compound, symmetry, functional, remark, ω_max(Γ) [cm^-1]
GaIn4Sb5, "Imm2, No. 44", PET-OMAD-S (machine-learned potential), without LO-TO splitting, 197